Computed values

Compound & Symmetry & Functional & Result \\
\hline
Ga4 In9 Y11 & No. 65 & DFT (r2SCAN) & states at the Fermi level per eV per atom of its element (Y 4d) 0.50; states at the Fermi level per eV per atom of its element (In 5s) 0.014; states at the Fermi level per eV per atom of its element (In 5p) 0.19; states at the Fermi level per eV per atom of its element (Ga 4s) 0.009; states at the Fermi level per eV per atom of its element (Ga 4p) 0.16 \\
B6 O18 Sc1 Sr6 Y1 & No. 148 & DFT (r2SCAN) & distance to the next valence band 0.00 eV \\
Li3 Pu1 S6 U2 & No. 12 & DFT (r2SCAN) & states at the Fermi level 0.21 per eV per atom \\
Ga1 Pt4 Sr2 Zn3 & No. 115 & DFT (r2SCAN) & width of hyperbolic range 0.00 eV; mean interband ε2 from 800 to 2500 nm 37 \\
SrC8 & Fddd & DFT (r2SCAN) & field gradient Vzz (Sr) -11.3 ×10²¹ V/m²; field gradient's asymmetry (Sr) 0.07; quadrupole coupling size (Sr) 83.4 MHz; highest NQR line (Sr) 13.9 MHz \\
Ba1 Pb1 S4 Sr2 & No. 74 & r2SCAN shifted to the HSE06 gap + SOC & onset of direct absorption at 1 per μm 2.86 eV; theoretical onset above band gap 0.02 eV; onset of direct absorption at 10 per μm 3.32 eV; direct absorption at 589 nm 0.00 per μm; efficiency of an ideal solar cell 0.5 μm thick by direct absorption 6.1 % \\
Al2 Pd5 Ta1 & No. 139 & DFT (r2SCAN) & sizes of spin moments (with spin-orbit coupling, Ta) 0.15 μB; net spin moment (with spin-orbit coupling) 0.26 μB per formula unit \\
C1 Cr1 Ga1 Nb1 & No. 164 & DFT (r2SCAN) & plasma frequency 2.93 eV; rms Fermi velocity 3.42 ×10⁵ m/s; resistivity times mean free path 20.8 ×10⁻¹⁶ Ω m²; lowest plasma frequency 1.02 eV; highest plasma frequency 3.51 eV; resistivity times mean free path along best axis 14.5 ×10⁻¹⁶ Ω m² \\
Pt2 Rh1 Zn6 & No. 12 & DFT (r2SCAN) & shear modulus 54.9 GPa; Young's modulus 146 GPa; Poisson ratio 0.33; density 11.7 g/cm³; hydrostatic bulk modulus 146 GPa; universal anisotropy index 1.4 \\
Au6 Hf1 In1 & No. 12 & DFT (r2SCAN) & formation energy -0.31 eV per atom \\
Tl8PaSe6 & R-3 & r2SCAN+rVV10 & nearest neighbours (Pa–Se) 2.88 Å; nearest neighbours (Tl–Se) 2.96 Å \\
MgScGaO4 & Imma & DFT (r2SCAN) & mean Bader basin volume (Mg) 4.5 Å³; mean Bader basin volume (Sc) 8.0 Å³; mean Bader basin volume (Ga) 9.0 Å³; mean Bader basin volume (O) 13.7 Å³ \\